First-principles data

Q: What does DD-PBE0 on HSE06 geometries give for the Be–Ca complex (BeGa–CaGa) in hexagonal GaN (charge -1, spin 1/2, about C1 symmetry, nucleus: Ca with 4 N at 2.20 to 2.25 Å, part of the defect, 2.25 Å from the atom with the most spin)?
A: The quadrupole coupling eQVzz/h of ⁴³Ca is -2.40 MHz and the net spin on the atom (in its Voronoi cell) is 0.046 electrons.